Computed values

When an O atom (bonded to 2 In and 2 Ga; to 2 In and 1 Ga without the defect; 2.99 Å from the defect) at an O vacancy holding one H (charge -1; as H on metal; the missing O was bonded to 2 In and 2 Zn; nearest metals In at 1.7 Å, Zn at 1.9 Å, In at 2.1 Å, Zn at 2.4 Å and Ga at 3.4 Å) in a-InGaZnO$_{4}$ cooled at a rate of 3 × 10¹² K/s is calculated with r²SCAN (remark: not checked against measurements; a learned potential made the glass; it may ionize in a larger cell; metals trap two of the electrons, and in HSE06 such forms are almost never as stable as charge +1; without the cell's charged background, about 0.2 eV higher per unit of positive charge; with the core hole its sign may differ), the initial-state O 1s binding-energy shift (relative to its element's mean in the defect-free film) is 0.35 eV and the initial-state O 1s binding-energy shift (relative to the same atom without the defect) is 0.34 eV.